Calculated properties

hexagonal TiN (space group P6<sub>3</sub>/mmc), neutral Ti vacancy (V<sub>Ti</sub>), 36-atom cell by DFT (PBEsol) -> mean density of states in a window of roughly ±0.4 eV centred on E<sub>F</sub> 0.354 states/eV per atom
HfSSe, sheet by DFT (PBE) -> EA 5.13 eV
(10-10)-oriented trigonal HfTi<sub>2</sub>N<sub>3</sub> surface (space group P-3m1), 7.9 Å film by AM05 (remark: doubtful: it includes the strain energy of another functional's geometry) -> surface energy σ 2.95 J/m2
trigonal BaSr<sub>2</sub>Ti<sub>3</sub>O<sub>9</sub> (space group P-3m1) by r2SCAN meta-GGA (remark: doubtful) -> hole effective mass (harmonic mean over directions) 1.172 m0
SnSi2CGe2 (space group P3m1), Ga substituting for Sn (4-fold site), 1 in 6 by DFT (PBEsol) (remark: doubtful) -> total magnetization of the cell 0.376 Bohr magnetons, largest local magnetic moment (spin contribution) 0.044 Bohr magnetons
Sr3LaSi8 (space group R32) by r2SCAN meta-GGA -> cell length a 9.219 Å, c lattice constant 11.31 Å
(100)-oriented orthorhombic IrNiGe<sub>2</sub> surface (space group Pmn2<sub>1</sub>), 7.3 Å film by DFT (PBEsol) (remark: doubtful: it includes the strain energy of another functional's geometry) -> surface energy σ 1.82 J/m2
(001)-oriented orthorhombic CdAs surface (space group Pbca), 4.1 Å film by DFT (PBE) -> surface energy σ 0.34 J/m2
NbWTe4 (space group P-6m2), neutral Nb on the W site (Nb_W), relative to the pure elements, supercell of 24 atoms by MACE-MPA-0 (machine-learned potential) (remark: doubtful: it includes the strain energy of another functional's geometry) -> defect formation enthalpy ΔH<sub>f</sub> -0.94 eV
monoclinic AgAl (space group Pm), under +1.5% of biaxial strain in the (001) plane by r²SCAN+D4 (remark: doubtful: the k-mesh, or the interpolation on it, may be too coarse) -> mean density of states in a window of roughly ±0.4 eV centred on E<sub>F</sub> 0.291 states/eV per atom
orthorhombic ZrHfTi<sub>2</sub>O<sub>8</sub> (space group C222) by r2SCAN meta-GGA -> theoretical bandgap 2.60 eV
(100)-oriented tetragonal CaMnSn surface (space group P4/nmm), 8.9 Å film by r2SCAN meta-GGA (remark: not the ground state; doubtful: it includes the strain energy of another functional's geometry) -> surface energy σ 1.00 J/m2